First-principles data

Compound & System & Functional & Remark & ΔE‡_elec(gas) contribution to ΔG‡ (25 °C) [kJ mol⁻¹] & Implicit solvation contribution to the free energy barrier at 25 °C [kJ mol⁻¹] & ΔZPE‡ at 25 °C [kJ mol⁻¹] & Thermal enthalpy correction to ΔG‡ (excluding ZPE) at 25 °C [kJ mol⁻¹] & −TΔ‡S (25 °C) [kJ mol⁻¹] \\
\hline
aqueous oxidation of the Si-Si bond of Si(OH)3-SiH2CH3 (a cluster model of carbon-doped silicon) by peracetic acid & with 3 extra water molecules treated explicitly, 1 mol L⁻¹ etchant, oxidation via a multistep mechanism & ωB97M-V/SMD//B3LYP-D4 & this method missed its lab check & 15.3 & -2.6 & 6.8 & -0.9 & 55.2 \\
aqueous cleavage of the Si-Si bond of Si(OH)F-Si on an edge of a ten-atom cage cut from silicon and capped with H, as on a (100) face (a cluster model of silicon) by acid hydrolysis with H3O⁺ & explicit solvation by 3 further H2O, 1 mol dm⁻³ etchant, by an associative mechanism & ωB97M-V/SMD//B3LYP-D4 & this method missed its lab check; probably too high, as the hydronium must stay beside the bond & 210.6 & -162.3 & 11.4 & -6.4 & 65.8 \\